When single-layer CuScP2Se6 with the CuInP2S6 structure (uniform polarization reversal at fixed lattice, starting with the dipole pointing up, s is the path length over all atoms) is calculated with r2SCAN+rVV10 (remark: not checked against measurements), the electrostatic potential step at s = 0.28 Å (vacuum above minus below) is 0.42 V, the electrostatic potential step at s = 0.63 Å (vacuum above minus below) is 0.30 V, the electrostatic potential step at s = 0.92 Å (vacuum above minus below) is 0.19 V, the electrostatic potential step at s = 1.3 Å (vacuum above minus below) is 0.09 V and the electrostatic potential step at s = 1.68 Å (vacuum above minus below) is 0.00 V.